{"formula": "ZnInGa3ON4", "sg": "R3m", "xc": "r2SCAN+rVV10", "formation enthalpy [eV atom⁻¹]": -0.7}
{"formula": "Ag2Ga2TeS3", "sg": "C2", "xc": "Boltzmann equation in r2SCAN", "mean κ_lat at T = 300 K obtained by solving the phonon Boltzmann equation with r2SCAN force constants [W/(m·K)]": 0.64, "smallest principal value of the lattice thermal conductivity tensor at 300 K from the Boltzmann transport equation with r²SCAN [W/(m·K)]": 0.57, "anisotropy factor κ_lat(max)/κ_lat(min) at T = 300 K from the BTE with the r2SCAN meta-GGA": 1.28, "mean relative phonon linewidth at 300 K (BTE, r2SCAN) [%]": 4.38, "ratio of coherence conductivity κc to total lattice thermal conductivity κL at 300 K (BTE with the r2SCAN functional) [%]": 18.84}
{"formula": "FeNiB2", "sg": "Pmn21", "case": "double counting: fixed, bands: r2scan, kelvin: 600", "xc": "r2SCAN+DMFT at 600 K with a fixed double counting, paramagnetic, with an assumed rate for phonons", "remark": "with mostly assumed scattering", "dc resistivity ρ at T = 600 K (DMFT) [micro-ohm cm]": 96}
{"formula": "CdZn2BeTe4", "sg": "P-4m2", "xc": "DD-r2SCANH with spin-orbit coupling", "calculated E_gap [eV]": 2.3}
{"formula": "TaIrAl", "sg": "Cmcm", "xc": "r2SCAN", "atomic volume [Å3/atom]": 15}
{"formula": "Y3Sb2Te3", "sg": "I4/mmm", "xc": "r2SCAN+rVV10", "atomic volume [Å3/atom]": 30}
{"formula": "CuNi6O12", "sg": "I-4m2", "xc": "r2SCAN", "net spin moment [μ_B/atom]": 0.1}
{"formula": "MgSi10C10", "sg": "R3m", "case": "(0001) surface", "xc": "r2SCAN", "remark": "may be polar", "E_surf [J m-2]": 1.9}
{"formula": "Be9Sb2SiTe8", "sg": "Pmm2", "xc": "Boltzmann equation in r2SCAN+rVV10", "ratio of coherence conductivity κc to total lattice thermal conductivity κL at 300 K (BTE with the r2SCAN functional) [%]": 0.38, "anisotropy factor κ_lat(max)/κ_lat(min) at T = 300 K from the BTE with the r2SCAN meta-GGA": 2.65, "smallest principal value of the lattice thermal conductivity tensor at 300 K from the Boltzmann transport equation with r²SCAN [W/(m·K)]": 16.52, "mean relative phonon linewidth at 300 K (BTE, r2SCAN) [%]": 0.30, "average κ_lat (r2SCAN+vdW, 300 K) [W/(m·K)]": 34.3}
{"formula": "GaAlSb2", "sg": "P-4m2", "xc": "r2SCAN+rVV10", "atomic volume [Å3/atom]": 29}
{"formula": "Cs2BrCl5", "sg": "P21/m", "xc": "r2SCAN+rVV10", "mass density [g/cm3]": 3.26, "E_compound − E_competing phases [meV/atom]": 6, "cohesive energy Ec [eV atom⁻¹]": 2.53}
{"formula": "HfZr5N8", "sg": "Cm", "xc": "r2SCAN", "atomic volume [Å3/atom]": 12}